DFT results

crystal; symmetry; system; functional; remark; result
CaYSe2; R-3m; -; RPA@r²SCAN; doubtful: it includes the strain energy of another functional's geometry; formation energy -2.09 eV/atom
thortveitite-type Mn2As2O7; -; spins ferromagnetic; DFT-PBEsol; -; magnetic moment 0.91 Bohr magnetons per atom